Task: estimate the r2SCAN result for B bound to the Mo vacancy in molybdenum hemicarbide (Pbcn) (remark: not checked against measurements).
Answer: log10 of the vacancies per host atom needed to trap half of the B (100 °C) -12.3, log10 of the vacancies per host atom needed to trap half of the B (400 °C) -7.1 and log10 of the vacancies per host atom needed to trap half of the B (800 °C) -4.8

Task: estimate the RPBE on rescaled r2SCAN geometries result for B bound to the N vacancy in Ti2CN (I41/amd) (remark: not checked against measurements).
Answer: log10 of the vacancies per host atom needed to trap half of the B (100 °C) -41.4, log10 of the vacancies per host atom needed to trap half of the B (400 °C) -23.2 and log10 of the vacancies per host atom needed to trap half of the B (800 °C) -14.7

Task: estimate the RPBE on rescaled r2SCAN geometries result for B trapped at a vacancy of Co in CoSi (P213) (remark: not checked against measurements).
Answer: log10 of the vacancies per host atom needed to trap half of the B (100 °C) -7.1, log10 of the vacancies per host atom needed to trap half of the B (400 °C) -4.5 and log10 of the vacancies per host atom needed to trap half of the B (800 °C) -3.4

Q: What does r2SCAN give for B bound to the Ti vacancy in dititanium nitride (P42/mnm) (remark: not checked against measurements)?
A: The log10 of the vacancies per host atom needed to trap half of the B (100 °C) is -3.3, the log10 of the vacancies per host atom needed to trap half of the B (400 °C) is -1.8 and the log10 of the vacancies per host atom needed to trap half of the B (800 °C) is -1.1.

Q: What does RPBE on rescaled r2SCAN geometries give for B bound to the V vacancy in vanadium aluminium carbide (P63/mmc) (remark: not checked against measurements)?
A: The log10 of the vacancies per host atom needed to trap half of the B (100 °C) is -25.0, the log10 of the vacancies per host atom needed to trap half of the B (400 °C) is -13.8 and the log10 of the vacancies per host atom needed to trap half of the B (800 °C) is -8.6.